First-principles data

- InScCaO<sub>4</sub> in Cmc2<sub>1</sub>: HSE06 formation energy referenced to the Cmcm phases of CaSc<sub>2</sub>O<sub>4</sub> and CaIn<sub>2</sub>O<sub>4</sub> 14.1 meV/atom